First-principles data

r2SCAN run on Fe₃Rh₂Se₁₂Te in No. 10 finished: G-modulus = 57 GPa, Young's modulus of elasticity = 139 GPa
r2SCAN run on Sc4HfTiN6 in C2/m finished: density ρ = 6.15 g/cm3, energy relative to the most stable decomposition products = 22 meV atom⁻¹, atomization energy per atom = 6.79 eV atom⁻¹, electronic DOS g(EF) = 0.22 per eV per atom
r2SCAN+rVV10 run on BaPbV2O7 in Cc finished: magnetization M = 0.0 μB per atom
PBEsol run on La₂YMg₂ intermetallic in No. 139, (110) surface finished: surface formation energy = 0.9 J m⁻²
derived from AMSET without the carriers' screening of phonons (r2SCAN's bands fitted to HSE06's, with spin-orbit coupling), and from the phonons' Boltzmann equation (r2SCAN+rVV10) run on CsCu₂VTe₄ (cesium copper vanadium telluride) in No. 5, temperature: 600, bands: hse06, carriers: holes, doping: 19 finished: ZT_max (p-type, T = 600 K, κph scaled from 300 K) = 0.77
r2SCAN run on Li₄AgAuSb₂ (lithium silver gold antimonide) in No. 115 finished: magnetization M = 0.0 μB per atom
HSE06 run on Dy₉F₁₁S₈ in No. 194 (remark: 4f levels left out) finished: calculated Eg^dir = 3.31 eV
r2SCAN run on AgPtAuO₄ (silver platinum gold oxide) in No. 10 finished: magnetization M = 0.0 μB per atom